{"formula": "Gd₄B₄O₁₁F₂", "sg": "C2/c, monoclinic", "case": "at 600 K", "xc": "r2SCAN", "median mean free path of heat carriers [nm]": 5.3, "median v_g of heat-carrying phonons [km/s]": 2.4, "median phonon lifetime (heat-carrying modes) [ps]": 2.2}